Task: estimate the mBEEF result for triclinic C30H12S4 (P-1) (remark: doubtful: it includes the strain energy of another functional's geometry).
Answer: formation energy from the elements 0.03 eV atom⁻¹

Q: What does r2SCAN-L give for hexagonal Fe6 In1 Si1 (P-6m2)?
A: The formation energy from the elements is 0.02 eV atom⁻¹.

Q: What does DFT (PBEsol) give for tetragonal Ca1 Sc1 Tl6 (P4/mmm)?
A: The formation energy from the elements is -0.22 eV atom⁻¹.

Task: estimate the PET-MAD-S 1.6 (machine-learned potential) result for K2Au2SnTe4 (C222).
Answer: formation energy from the elements -0.51 eV atom⁻¹